First-principles data

Formula & Theory & Remark & Adatom energy at the step bottom relative to the terrace [eV] \\
\hline
single Nb atom adsorbed at an A-type, square-microfaceted step of Ag(111) & r²SCAN+rVV10 & the adatom is metastable, as it's lower once it enters or rearranges the surface & -0.871 \\